Calculated properties

As3B2Ga3N3Sb in P31m (under an applied pressure of 3 GPa) was studied in r²SCAN, where its volume equals 14.5 Å³/atom.
BiO5Tl2 in C2/c (-0.75% strain applied along the [100] axis) was studied in PBEsol, where its density of states within about 0.4 eV of the Fermi level equals 0.209 states/eV per atom, its energy relative to the unstrained cell equals 0.162 meV/atom and its uniaxial stress, positive in tension equals -0.344 GPa.
Within r2SCAN+SOC, Ag12Al5Ga in P-62m is found to have a density of states within about 0.4 eV of the Fermi level of 0.262 states/eV per atom.
Within CHGNet 0.3.0+D3(BJ) (machine-learned potential), Sr3Al3Si2SbO14 in P321 is found to have a shear modulus (Hill average) of 41.21 GPa, a Young's modulus (Hill average) of 108.8 GPa, an elastic constant C11 of 140.0 GPa, an elastic constant C12 of 64.41 GPa, an elastic constant C13 of 82.42 GPa and an elastic constant C33 of 181.6 GPa.